Hf3TiSe8 in P-3m1 by LDA (remark: doubtful: it includes the strain energy of another functional's geometry) -> mixing energy relative to HfSe2 and TiSe2 in the P-3m1 structure 14.08 meV per atom